First-principles data

Ru(0001) (bare) versus SiOCH, represented by methylated amorphous SiO2 with 2.8 Si–CH3 and 1.4 OH per nm², initial uptake of bis(ethylcyclopentadienyl)ruthenium after the inhibitor trimethylamine (100 Pa; a layer with a one-molecule gap in each cell wherever it stays), under 10 Pa of precursor / transition-state theory on optB88-vdW//r2SCAN+rVV10 (no better than guessing on published processes) (remark: r2SCAN+rVV10 missed its lab check on sticking probabilities; first steps on ideal surfaces, not a film's selectivity; one patch of a glass that a learned potential made; the slab may have a lower form; this approach missed its lab check on selectivity; uptake on Ru(0001) may be too high; uptake on SiOCH may be too high) / log10 of the Ru(0001)/SiOCH uptake rate ratio at 250 °C 14.7 / log10 of the Ru(0001)/SiOCH uptake rate ratio at 350 °C 12.2